Computed values

formula; system; functional; remark; est. post-escape outward K.E. of AlF (recoil energy 2.492 eV) [eV]; est. post-escape outward K.E. of AlF (recoil energy 2.629 eV) [eV]; est. post-escape outward K.E. of AlF (recoil energy 3.498 eV) [eV]
aluminum (110) (clean starting surface, added fluorine coverage 1.1 nm⁻²); recoil ejection of AlF from the surface, AlF with 7 Al-Al bonds to the surface given a translational kick straight out along the normal, its Al starting 1.68 Å under the highest atom, in a 0.90 nm² cell at 0 K; r2SCAN molecular dynamics; not checked against measurements; 0.01; 0.15; 1.05